Crystal; Case; Functional; Remark; Core-level Ru 3d5/2 binding-energy shift (relative to Ru bonded to 10 C in gaseous Ru(EtCp)2) [eV]
fluorinated monoclinic HfO2(001), with 7.6 bridging F per nm²; Ru atom (bonded to 10 C) of intact adsorbed Ru(EtCp)2, coverage 0.95 per nm²; HSE06 ΔSCF on r2SCAN+rVV10 geometries; "not checked against measurements; one of several forms of this termination; the surface is metastable, as it has a lower form; less sure for a transition metal in a compound"; 0.07